DFT results

[r²SCAN+rVV10] pristine Ru(0001), reaction Ru(EtCp)2 → C14H17Ru* + H* (by C-H scission; Ru(EtCp)2 = bis(ethylcyclopentadienyl)ruthenium) at a full inhibitor layer of p-toluidine (bound by toluidine → C7H8N* + ½ H2; 1.9 per nm²), less one molecule per cell,, simulation cell cross-section 1.57 nm² (remark: not checked against measurements; a higher saddle may lie on the way): apparent activation energy relative to the separated reactants = -1.24 eV, ETS − EIS, with the adsorbed state as initial state (IS) = 1.12 eV, change in transition-state energy due to the inhibitor (inhibited − uninhibited, most favorable site on each) = 1.05 eV
[optB88-vdW//r²SCAN+rVV10] bare TiN(100), reaction Mo(CO)6 → Mo(CO)5* + CO* at a full inhibitor layer of iodoethane (bound by EtI → C2H5* + I*; 1.7 per nm²), less one molecule per cell,, 1.78 nm² cell (remark: not checked against measurements; from a constrained structure, not a true saddle; its electronic state is in doubt): apparent activation energy relative to the separated reactants = -0.75 eV, ETS − EIS, with the adsorbed state as initial state (IS) = 0.51 eV, change in transition-state energy due to the inhibitor (inhibited − uninhibited, most favorable site on each) = 0.07 eV
[r²SCAN+rVV10] pristine W(110), reaction [C3H4F3S]* + MoCl5 → Cl* + [C3H4F3S]MoCl4 at a full inhibitor layer of CF3C2H4SH (bound by CF3C2H4SH → C3H4SF3* + ½ H2; 6.1 per nm²), simulation cell cross-section 1.48 nm² (remark: not checked against measurements; the top may be a constrained point on the way into the layer): apparent activation energy relative to the separated reactants = 4.82 eV
[rev-vdW-DF2//r²SCAN+rVV10] amorphous HfO2 with 6.7 OH per nm², reaction O-H* + Hf(NMe2)4 → O-Hf(NMe2)3* + HNMe2 (Hf(NMe2)4 = tetrakis(dimethylamido)hafnium) at a full inhibitor layer of benzoic acid (bound by PhCOOH + OH* → C7H5O2* + H2O; 5.0 per nm²), less one molecule per cell,, 1.19 nm² cell (remark: not checked against measurements; a higher saddle may lie on the way; a surface atom is drawn up, over an unknown barrier; an unconfirmed saddle; one patch of a glass that a learned potential made; the inhibitors move aside, over an unknown barrier): apparent activation energy relative to the separated reactants = 2.23 eV, ETS − EIS, with the adsorbed state as initial state (IS) = 2.88 eV, change in transition-state energy due to the inhibitor (inhibited − uninhibited, most favorable site on each) = 3.90 eV